First-principles data

[r2SCAN] V12RhSn3 intermetallic (Pmmm): max. atomic-sphere spin moment m_s = 1.23 Bohr magnetons
[r²SCAN+rVV10] Na2PuHf2Se6 (sodium plutonium hafnium selenide) (C2/m): max. atomic-sphere spin moment m_s = 5.00 Bohr magnetons